DFT results

hybrid DFT (HSE06) run on SrP4 [P21/c] finished: calculated direct band gap = 1.363 eV
hybrid DFT (HSE06) run on CsC2O2 [C2/m], -2.4% uniaxial strain along [010] finished: calculated direct band gap = 4.256 eV
DFT (PBEsol) run on calcite CaCO3 [R-3c], at 16 GPa finished: calculated direct band gap = 5.212 eV
DSH run on Cd2Br3Cl3 [C2, No. 5] finished: calculated direct band gap = 5.825 eV
r2SCANh+SOC run on PbZrP2O8 [P-3m1, No. 164], in the BaZrP2O8 lattice finished: calculated direct band gap = 4.475 eV
DFT (r2SCAN) run on Al4GeHfO10 [Amm2, No. 38], under an applied pressure of 5 GPa finished: calculated direct band gap = 4.930 eV
HISS run on Na2MgZrTe4 [P2/m, No. 10] finished: calculated direct band gap = 0.974 eV
GW (G0W0@HSE06) run on cubic perovskite caesium calcium chloride finished: calculated direct band gap = 8.673 eV
revPBE0 run on CdZn3Se2Te2 [Cm, No. 8], biaxially strained by +1.2% in the (001) plane finished: calculated direct band gap = 2.156 eV
HSE06+D3(BJ) run on uzonite (tetraarsenic pentasulfide), under an applied pressure of 1 GPa finished: calculated direct band gap = 2.640 eV
DFT-LDA run on GaAl4PSb4 [R3m, No. 160] finished: calculated direct band gap = 0.205 eV
hybrid DFT (HSE06) run on Ga2Se2Te [I41md, No. 109], +0.5% [001] uniaxial strain finished: calculated direct band gap = 2.647 eV, strain energy per atom = 0.090 meV atom⁻¹, uniaxial normal stress (compression negative) = 0.195 GPa